{"compound": "amorphous Ta2O5 with 4.7 OH groups per square nanometer", "system": "reaction O-H* + O-Ta(NtBu)(NEt2)2* → (O)2Ta(NtBu)(NEt2)* + HNEt2 (later ligand exchange; following O-H* + Ta(NtBu)(NEt2)3 → O-Ta(NtBu)(NEt2)2* + HNEt2; the grafted Ta is bonded to one O of the surface), 1.27 nm² cell", "method": "r2SCAN+rVV10", "remark": "not checked against measurements; may be largely strain; one patch of a glass that a learned potential made; other bonds change too; the starting surface has a lower form", "reaction energy to the separated products [eV]": 0.33, "surface reaction energy excluding product desorption [eV]": -0.30, "E_des (product) [eV]": 0.64}
{"compound": "zircon-type hafnium silicate", "system": "pair made of Al replacing Si and Si on the Hf site, charge -2, spin 1/2, about C1 symmetry, nucleus: O with 1 Si at 1.67 Å, 1 Al at 1.75 Å and 1 Hf at 2.22 Å, 1.67 Å from the atom with the most spin", "method": "DD-PBE0 on HSE06 geometries", "a_iso(¹⁷O) [MHz]": -56.7, "axial component of the ¹⁷O hyperfine tensor, (A∥ − A_iso)/2 [MHz]": -8.72, "quadrupolar coupling constant χ of oxygen-17 [MHz]": -3.64, "net unpaired spin inside the atomic Voronoi polyhedron [electrons]": 0.051}
{"compound": "amorphous In-Ga oxide (In:Ga = 1:5)", "system": "O atom (neighbours Ga at 1.87 Å (which has 4 O), Ga at 1.89 Å (5 O), Ga at 1.99 Å (5 O)), defect-free, quenched sample 5, 1 eV broadening, energy scale calibrated to ZnO's measured peak", "method": "LAK with a full core hole on r2SCAN geometries", "remark": "such values missed their lab check; a learned potential made the glass", "O K-edge absorption onset at a cross section of 0.25 Mb [eV]": 532.56, "O K-edge XAS intensity-weighted average energy (IWAE, 528–548 eV) [eV]": 539.11, "X-ray absorption peak energy Ep (O K edge, 1st of 3 peaks) [eV]": 534.3, "O K-edge NEXAFS peak energy (2nd peak out of 3) [eV]": 539.4, "hν at O K-edge XAS peak 3 of 3 [eV]": 545.4}
{"compound": "superlattice of alternating (001) layers of perovskite BaTiO3 and BaZrO3", "system": "2 and 2 cation planes in turn, stress-free, space group Pnc2, pseudocubic axes a ≤ b", "method": "r2SCAN+rVV10", "remark": "this method missed its lab check; the cell is polar, so this may be a frozen ferroelectric's response", "frequency of the a-polarised soft phonon [cm-1]": 129, "frequency of the soft mode polarized along b [cm-1]": 129, "polar soft-mode frequency ωSM along c [cm-1]": 138, "fraction of the a-axis ionic permittivity due to the soft mode": 0.12, "soft-mode fraction of the ionic dielectric constant along b": 0.12, "soft-mode dielectric strength normalised to the sum over all polar phonons (E ∥ c)": 0.26}